Calculated properties

DFT-PBEsol predicts that a 2D sheet of CoSb2Te4 has an electron spin polarization in an energy window around E_F of 51.15 % and a largest local spin magnetic moment μ_spin of 0.916 Bohr magnetons.